Computed values

Ni2Al3 in P-3m1, dissolved La, rich limits set by the pure elements or spontaneous vacancies, ignoring other compounds
functional: r2SCAN
remark: this method missed its lab check; this route is in doubt
Ni-rich equilibrium activation enthalpy of diffusion via V_Ni, with its most stable site as the zero of energy: 5.57 eV
activation energy for Al-vacancy-mediated diffusion at equilibrium under Ni-rich conditions, referenced to the most stable site: 1.93 eV
activation energy for Ni-vacancy-mediated diffusion at equilibrium under Al-rich conditions, referenced to the most stable site: 2.50 eV
Al-rich equilibrium activation enthalpy of diffusion via V_Al, with its most stable site as the zero of energy: 4.18 eV

NiSi₂ in Fm-3m, Fe in solid solution, rich limits from the elemental reference phases or the onset of spontaneous vacancy formation, neglecting secondary compound phases
functional: RPBE on r²SCAN geometries
remark: the same calculation in r2SCAN missed its lab check
Ni-rich equilibrium activation enthalpy of diffusion via V_Ni, with its most stable site as the zero of energy: 6.12 eV
activation energy for Ni-vacancy-mediated diffusion at equilibrium under Si-rich conditions, referenced to the most stable site: 5.18 eV

Ni2Si in Pnma, dissolved Co, rich limits set by the pure elements or spontaneous vacancies, ignoring other compounds
functional: RPBE on r²SCAN geometries
remark: the same calculation in r2SCAN missed its lab check
Ni-rich equilibrium activation enthalpy of diffusion via V_Ni, with its most stable site as the zero of energy: 2.30 eV
activation energy for Ni-vacancy-mediated diffusion at equilibrium under Si-rich conditions, referenced to the most stable site: 1.52 eV